Simulation summary

* Ag2CuSn(100) surface (Pmn21, orthorhombic), slab thickness = 6.9 Å: optB88-vdW density of electronic states g(E) within roughly 0.2 eV on either side of the Fermi level 0.314 states/eV per atom
* Pd2Pt4Ge3 (Amm2), (010) surface, 11.6 Å film: DFT (PBE) density of electronic states g(E) within roughly 0.2 eV on either side of the Fermi level 0.311 states/eV per atom
* TaAl12(001) surface (Im-3, cubic), slab thickness = 3.8 Å: DFT (PBEsol) density of electronic states g(E) within roughly 0.2 eV on either side of the Fermi level 0.727 states/eV per atom
* Co2AgCu (Cm), (010) surface, 6.5 Å film: DFT (PBEsol) density of electronic states g(E) within roughly 0.2 eV on either side of the Fermi level 1.019 states/eV per atom, spin polarization ratio near the Fermi energy -69.78 %, maximum local spin moment 1.831 μ_B
* vanadium disilicide, (0001) film, ~11 Å thick: r2SCAN meta-GGA (remark: doubtful) density of electronic states g(E) within roughly 0.2 eV on either side of the Fermi level 0.854 states/eV per atom
* NbSiAs (P4/nmm, tetragonal): r2SCAN+D3(BJ)-ATM density of electronic states g(E) within roughly 0.2 eV on either side of the Fermi level 0.184 states/eV per atom
* iron monoaluminide, (110) film, thickness of about 8 Å, with substitution of the outermost Al by Ti: DFT (PBE) (remark: doubtful) density of electronic states g(E) within roughly 0.2 eV on either side of the Fermi level 1.075 states/eV per atom
* 2H-tantalum disulfide (P63/mmc, hexagonal), sheet, 4-layer stack: optB88-vdW density of electronic states g(E) within roughly 0.2 eV on either side of the Fermi level 0.758 states/eV per atom